Compound; Space group; System; Method; Result
B2 CoFe; -; (110) slab, 4.0 Å slab; DFT-LDA; net magnetization 2.3 μB per atom
NiPtGeSi; P4mm, no. 99; (110) slab, 7.0 Å slab; DFT (PBEsol); surface energy σ 0.9 J/m2